| Compound | Symmetry | Method | Result |
|---|---|---|---|
| Cs2Ac2USe6 | C2/m | r2SCAN+rVV10 shifted to the HSE06 gap | long-wavelength limit of the optical refractive index n_∞ 2.06; optical dielectric constant 4.23; real part of the complex refractive index at 589 nm 2.14; long-wavelength birefringence 0.121; double refraction for 589 nm light 0.150; E_onset (direct absorption, α = 1/μm) 3.25 eV |
| As3MnO9 | C222_1, no. 20 | r2SCAN+U shifted to the HSE06 gap | long-wavelength limit of the optical refractive index n_∞ 1.93; optical dielectric constant 3.73; real part of the complex refractive index at 589 nm 2.05; long-wavelength birefringence 0.145; double refraction for 589 nm light 0.259; E_onset (direct absorption, α = 1/μm) 2.30 eV |
| Ga2GeO5 | Cmcm, no. 63 | r2SCAN shifted to the HSE06 gap | long-wavelength limit of the optical refractive index n_∞ 1.84; optical dielectric constant 3.40; real part of the complex refractive index at 589 nm 1.87; long-wavelength birefringence 0.022; double refraction for 589 nm light 0.023; ν_d 50 |
| In2CrTiF8 | P-1 | r2SCAN+U+rVV10 shifted to the HSE06 gap | long-wavelength limit of the optical refractive index n_∞ 1.95; optical dielectric constant 3.78; real part of the complex refractive index at 589 nm 2.07; long-wavelength birefringence 0.190; double refraction for 589 nm light 0.308; E_onset (direct absorption, α = 1/μm) 2.62 eV |